MeOH adsorbed on 4H-SiC(0001), with one OH on each top Si atom, molecularly adsorbed at 1.02 per nm² by r2SCAN+rVV10 (remark: an idealized termination) => shortest hydrogen bond (O-H···O, from the surface's H to the acceptor) 1.62 Å, largest change in O-H bond length on adsorption 0.013 Å, largest change in C-O bond length on adsorption 0.006 Å, largest change in C-H bond length on adsorption -0.003 Å
Ru(0001) (clean surface), reaction SiMe2Cl2 → SiC2H6* + Cl* + Cl* (in which further bonds part too; SiMe2Cl2 = dichlorodimethylsilane), cell footprint 1.01 nm² by RPBE//r2SCAN+rVV10 (remark: r2SCAN+rVV10 missed its lab check on barriers) => activation barrier (from the adsorbed state) 0.68 eV, transition-state energy (relative to the separated reactants) 1.21 eV
the aqueous conversion of [Sn(CH3N5)(OH)(H2O)2]⁺ (distorted seesaw, singlet, ligand bound by 1 ring N, protonated at ring N) to [Sn(CH3N5)(OH)(H2O)]⁺ (trigonal pyramidal, singlet, ligand bound by 1 ring N, protonated at ring N), balanced by liquid water; ligand, in any protonation state: 5-aminotetrazolate by ωB97M-V/SMD//B3LYP-D4 with no outer waters (remark: not checked against measurements) => standard Gibbs energy change at 25 °C -2.1 kJ/mol
bare α-quartz SiO2(0001), closed by siloxane bridges, band of the C-H stretch of CH2 bonded to C and N (the lower in wavenumber of 2 such; 2 modes per cell) at the reacting site after the step Hf(NEtMe)4 → Hf(NEtMe)3* + NEtMe*, cell covering 1.4 square nanometres by r2SCAN+rVV10 (remark: such values missed their lab check in r2SCAN+rVV10; the product may have lower forms) => harmonic wavenumber (intensity-weighted mean) 2921 cm-1, anharmonic wavenumber (Morse estimate) 2794 cm-1, harmonic wavenumber with D in place of H 2134 cm-1